crystal, system, method, remark, soft-mode share of the ionic permittivity along b
defective SrTiO₃ in the perovskite structure with 1 Sr vacancy and 2 Ti-site Ta per 8 f.u., "most favorable arrangement found, cell and ions relaxed, space group P2, referred to pseudo-cubic axes a ≤ b ≤ c", DFT (LDA), "the same calculation in r2SCAN+rVV10 missed its lab check; the cell is polar, so this may be a frozen ferroelectric's response; omits the quantum motion that keeps real SrTiO3 non-polar", 0.25